the gas-phase protolysis Nb(CH3)3Cl2 + HCOOH → Nb(HCOO)(CH3)3Cl + HCl by ωB97X-D3(BJ) -> new Nb–O bond length in the first product 2.22 Å, Mayer bond order (MBO) of the newly formed Nb–O bond in the first product 1.05, Hirshfeld stockholder charge on the first product's niobium atom 0.82 e, new H–Cl bond length in the second product 1.28 Å, H-Cl Mayer BO (bond formed, product 2) 0.99